DFT results

Task: estimate the r²SCAN with HSE06 band edges result for the Zn<sub>i</sub> defect in magnesium monoxide (remark: further charges may be stable).
Answer: unpaired electrons (charge +2) 0.00, unpaired electrons (charge +1) 1 and unpaired electrons (charge 0) 0.00

Q: What does r²SCAN with HSE06 band edges give for the H<sub>i</sub> defect in monoclinic Al<sub>6</sub>NaRb<sub>2</sub>F<sub>21</sub> (C2) (remark: By its imaginary polar vibration the perfect crystal would distort at 0 K, and these numbers are for the undistorted form)?
A: The unpaired electrons (charge +1) is 0.00, the unpaired electrons (charge 0) is 1 and the unpaired electrons (charge -1) is 0.00.

Task: estimate the r²SCAN with HSE06 band edges result for the Al<sub>Sn</sub> defect in monoclinic SnPtCa<sub>2</sub>O<sub>6</sub> (P2<sub>1</sub>/c) (remark: further charges may be stable).
Answer: unpaired electrons (charge 0) 1 and unpaired electrons (charge -1) 0.00

Q: What does r²SCAN+rVV10 with HSE06 band edges give for As on S's site in BaS3 (P-421m) (site 2c at 0 0.5 0.21)?
A: The unpaired electrons (charge +1) is 0.00, the unpaired electrons (charge 0) is 1 and the unpaired electrons (charge -1) is 0.00.

Q: What does r²SCAN with HSE06 band edges give for the Eu<sub>Ba</sub> defect in tetragonal perovskite barium metatitanate (remark: By its imaginary polar vibration the perfect crystal would distort at 0 K, and these numbers are for the undistorted form)?
A: The unpaired electrons (charge +1) is 6, the unpaired electrons (charge 0) is 7 and the unpaired electrons (charge -1) is 8.

Q: What does r²SCAN with HSE06 band edges give for the V<sub>Ge</sub> defect in chalcopyrite BeGeAs<sub>2</sub> (remark: further charges may be stable)?
A: The unpaired electrons (charge +1) is 1, the unpaired electrons (charge 0) is 0.00 and the unpaired electrons (charge -3) is 1.

Q: What does r²SCAN+rVV10 with HSE06 band edges give for the Re<sub>Mo</sub> defect in 2H-molybdenum(IV) telluride (P6<sub>3</sub>/mmc)?
A: The unpaired electrons (charge +1) is 0.00, the unpaired electrons (charge 0) is 1 and the unpaired electrons (charge -1) is 0.00.

Q: What does r²SCAN+rVV10 with HSE06 band edges give for the Cr<sub>Ge</sub> defect in monoclinic GeSeS (P2<sub>1</sub>/c)?
A: The unpaired electrons (charge +1) is 1, the unpaired electrons (charge 0) is 2 and the unpaired electrons (charge -1) is 3.

Task: estimate the r²SCAN with HSE06 band edges result for the V<sub>Ti</sub> defect in tetragonal Ti<sub>2</sub>Sm<sub>2</sub>O<sub>5</sub>S<sub>2</sub> (I4/mmm).
Answer: unpaired electrons (charge -3) 1 and unpaired electrons (charge -4) 0.00

Q: What does r²SCAN with HSE06 band edges give for the Mg<sub>La</sub> defect in tetragonal PtLa<sub>2</sub>BaO<sub>5</sub> (P4/mbm) (remark: further charges may be stable)?
A: The unpaired electrons (charge 0) is 1 and the unpaired electrons (charge -1) is 0.00.

Task: estimate the r²SCAN with HSE06 band edges result for the O<sub>i</sub> defect in rhombohedral silicon oxide phosphate (R-3) (remark: further charges may be stable).
Answer: unpaired electrons (charge 0) 0.00, unpaired electrons (charge -1) 1 and unpaired electrons (charge -2) 0.00

Task: estimate the r²SCAN with HSE06 band edges result for Li on Ca's site in Ca3InP3 (Pnma) (site 4c at 0.27 0.25 0.29) (remark: further charges may be stable).
Answer: unpaired electrons (charge 0) 1 and unpaired electrons (charge -1) 0.00

Q: What does r²SCAN with HSE06 band edges give for the Y<sub>Ca</sub> defect in tetragonal Au<sub>2</sub>CaO<sub>4</sub> (I4<sub>1</sub>/a) (remark: further charges may be stable)?
A: The unpaired electrons (charge +1) is 0.00 and the unpaired electrons (charge 0) is 1.

Task: estimate the r²SCAN with HSE06 band edges result for the H<sub>i</sub> defect in tetragonal barium calcium tungsten oxide (I4/m) (remark: further charges may be stable).
Answer: unpaired electrons (charge +1) 0.00 and unpaired electrons (charge 0) 1

Q: What does r²SCAN with HSE06 band edges give for the As<sub>i</sub> defect in alpha-trisilicon tetranitride (remark: further charges may be stable)?
A: The unpaired electrons (charge -3) is 0.00.

Task: estimate the r²SCAN with HSE06 band edges result for the N<sub>S</sub> defect in hexagonal MgNa<sub>6</sub>S<sub>4</sub> (P6<sub>3</sub>mc) (2b site (1/3, 2/3, 0.06)).
Answer: unpaired electrons (charge +2) 1, unpaired electrons (charge 0) 1 and unpaired electrons (charge -1) 0.00